First-principles data

r²SCAN+rVV10 run on amorphous SiO2 slab bearing 4.1 OH per square nanometer of surface, band of the Si-O stretch of OH bonded to Si (the lower in wavenumber of 2 such; one mode per cell) at the reacting site before the step O-H* + O-Si(nPr)Cl2* → (O)2Si(nPr)Cl* + HCl (earlier: Si(nPr)Cl3 binds at O-H and loses Cl as HCl), supercell cross-section 1.5 nm² (remark: not checked against measurements; one small patch, and a learned potential made the glass) finished: per-cell infrared absorption intensity for light polarized normal to the surface = 11 km/mol
r²SCAN+rVV10 run on Si(100)-(2×1), with one H on each dimer atom, band of the B-H stretch of BH bonded to B and Si (one mode per cell) at the reacting site after the step Si-H* + B2H6 → Si-B2H5* + H2, 1.2 nm² cell (remark: not checked against measurements; the product may have lower forms) finished: per-cell infrared absorption intensity for light polarized normal to the surface = 9.9 km/mol
PBEsol run on clean Ge(100)-p(2×2) with buckled dimers, band of the skeletal bend at N bonded to two C, Ge and Hf (mixed with the Ge-N stretch of N bonded to two C, Ge and Hf; skeletal bend at Hf bonded to two Ge and three N; one mode per cell) at the reacting site after the step Hf(NMe2)4 → Hf(NMe2)3* + NMe2*, supercell cross-section 1.3 nm² (remark: not checked against measurements; another conformer than in r2SCAN+rVV10; the product may have lower forms; rough, from few k-points) finished: in-plane infrared intensity Ix + Iy per cell = 30 km/mol
PBEsol run on (0001)-oriented β-Si3N4 with 6.0 NH2 and 6.0 NH surface species per nm², band of the antisymmetric C-H stretch of CH3 bonded to N (the higher in wavenumber of 2 such; 2 modes per cell) at the reacting site after the step N-Hf(NH2)(NMe2)2* + NH3 → N-Hf(NH2)2(NMe2)* + HNMe2 (earlier: Hf(NMe2)4 binds at N-H and loses NMe2 as HNMe2, then NH3 replaces the grafted group's NMe2 with NH2, releasing HNMe2), supercell cross-section 1.5 nm² (remark: not checked against measurements; another conformer than in r2SCAN+rVV10; the product may have lower forms; rough, from few k-points) finished: in-plane infrared intensity Ix + Iy per cell = 40 km/mol
PBEsol run on (2×2)-O/Ru(0001), 0.25 ML in hcp hollow sites, band of the torsion of CH3 bonded to C (mixed with the motion of the slab's own bonds; one mode per cell) at the reacting site after the step ZnEt2 → ZnEt* + Et*, supercell cross-section 1.0 nm² (remark: not checked against measurements; the product may have lower forms) finished: per-cell infrared absorption intensity for light polarized normal to the surface = 0.6 km/mol